Computed values

We ran r2SCAN meta-GGA on the (210) surface of IrPtSi (No. 62) and found that its γ_surf is 2.31 J m⁻².